DFT results

diniobium carbide(10-10) surface (P-3m1, #164) (5.4 Å film) was studied in DFT (LDA), where its work function Φ equals 3.68 eV.
Within MS0, a slab cut parallel to the (010) plane of AgIn<sub>5</sub> (about 13 Å thick, with Cd for the outermost In) is found to have a work function Φ of 4.09 eV.